Calculated properties

compound & symmetry & case & functional & remark & mean density of states in a window of roughly ±0.4 eV centred on EF [states/eV per atom] \\
\hline
Ti2AlC MAX phase & - & - & LDA & - & 0.415 \\
Ca2RhAgN & P4/mmm & Sr incorporated on the Ca sublattice (Sr_Ca), 1-in-12 replacement & PBEsol & - & 0.377 \\
Y2Ir4RhB4 & Fmmm & neutral Ir vacancy (V_Ir) (site 2 of 2), supercell size: 33 atoms & r2SCAN & - & 0.238 \\
PdAl2 & Fm-3m & - & OFR2 & doubtful & 0.351 \\
BaSrPdAl & R3m & neutral antisite Al on the Pd sublattice (Al_Pd), supercell size: 28 atoms & r2SCAN+SOC & - & 0.853 \\
Sr4CaB3N6 & Im-3m & P incorporated on the N sublattice (P_N), 1-in-12 replacement & MS-B86bl & - & 0.270 \\
IrAl6Si2 & P31m & Ag substituting for Ir, 1 in 6 & r2SCAN & doubtful & 0.249 \\
1T-HfTe2 & P-3m1 & Zr incorporated on the Hf sublattice (Zr_Hf), 1-in-9 replacement & LDA & - & 0.283 \\
Nb4Ru & P-1 & neutral Nb vacancy (V_Nb) (next to 12 Nb and 2 Ru), supercell size: 35 atoms & PBEsol & - & 0.863 \\
SrSi2 & R-3m & K incorporated on the Sr sublattice (K_Sr), 1-in-8 replacement & PBEsol & - & 0.218 \\
Ta8CrMo11C8N12 & P3m1 & - & rev-vdW-DF2 & - & 0.254 \\
Mg3Au2Zn4 & C2/m & - & vdW-DF3-opt1 & - & 0.317 \\